Calculated properties

N on O's site in amorphous InGaZnO4 (cooled at 270 K/ps), at an O site originally bonded to Zn at 1.93 Å, In at 2.06 Å, In at 2.13 Å / DD-PBE0 (remark: a learned potential made the glass; not checked against measurements, and a related check on crystals missed; one site in one model) / energy change on filling the oxygen vacancy from ½N₂ (charge 0 before and -1 after, Fermi level at the conduction band edge, negative if favourable) 1.09 eV / energy change on filling the oxygen vacancy from ½N₂ (charge +2 before and -1 after, Fermi level at the conduction band edge, negative if favourable) 0.49 eV